DFT results

r²SCAN predicts that Hf$_{2}$MoIr in P4/mmm, No. 123 has a D(E$_{F}$) of 0.67 per eV per atom.
r²SCAN predicts that Cu2TiSn in Pmmn has a D(E$_{F}$) of 0.60 per eV per atom.
r²SCAN gives Nb$_{12}$NiAl$_{3}$ in Pmmm, No. 47 a D(E$_{F}$) of 1.21 per eV per atom.
r²SCAN predicts that ScHf4N5 in R-3m has a D(E$_{F}$) of 0.28 per eV per atom.
r²SCAN predicts that SrCaRh2In4 in Amm2 has a D(E$_{F}$) of 0.46 per eV per atom.
r²SCAN gives ScMnPdPt in F-43m a D(E$_{F}$) of 0.51 per eV per atom.
r²SCAN gives La$_{2}$Rh$_{3}$ZnSn$_{4}$ in P$\bar{4}$m2, No. 115 a D(E$_{F}$) of 0.58 per eV per atom.
r²SCAN predicts that CaCu$_{4}$Ga$_{8}$ in I4/mmm, No. 139 has a D(E$_{F}$) of 0.25 per eV per atom.